Simulation summary

| compound | system | theory | remark | result |
|---|---|---|---|---|
| non-crystalline In–Ga–Zn oxide with [In]:[Ga]:[Zn] = 2:1:2 | In atom (neighbours O at 2.09, 2.10, 2.12, 2.16 and 2.20 Å; nearest metal Zn at 3.01 Å; 4.8 Å from the defect) at an O vacancy (charge +1; the missing O was bonded to 2 Ga and 1 Zn; nearest metals Ga at 1.6 Å, Ga at 1.9 Å, Zn at 2.1 Å, Zn at 3.0 Å and In at 3.2 Å) | LAK on r²SCAN geometries | a learned potential made the glass; this form is never the stable one in HSE06 | net s spin on the atom (in its PAW sphere) 0.002 electrons; net p spin on the atom (in its PAW sphere) 0.002 electrons; net d spin on the atom (in its PAW sphere) 0.001 electrons |
| MoOI3* → MoOI2* + I* on Mo(110) | - | optB88-vdW//rev-vdW-DF2 | this method puts whole depositions too far uphill | reaction energy (each species adsorbed separately) -0.25 eV |